Task: estimate the DFT-r2SCAN result for LaRhAs2 [R-3m].
Answer: electron occupation of the 5d subshell per lanthanum atom 2.1, electron occupation of the 4f subshell per lanthanum atom 0.2, occupied La 4f band center relative to the Fermi level -1.94 eV, electron occupation of the 4d subshell per rhodium atom 8.2, occupied Rh 4d band center relative to the Fermi level -3.18 eV and electron occupation of the 4s subshell per arsenic atom 1.5

Task: estimate the DFT-r2SCAN result for rhombohedral Hf₄C₃ [R3̄m].
Answer: g(EF) 0.37 per eV per atom

Task: estimate the DFT-r2SCAN result for hexagonal In₄Pt₄Dy [P6₃/mmc].
Answer: g(EF) 0.36 per eV per atom

Task: estimate the DFT-r2SCAN result for monoclinic Y₃La₂S₄ [C2/m].
Answer: stiffness coefficient c11 117 GPa, stiffness coefficient c12 58.2 GPa, stiffness coefficient c13 51.2 GPa, stiffness coefficient c22 123 GPa, stiffness coefficient c23 38.4 GPa and stiffness coefficient c33 141 GPa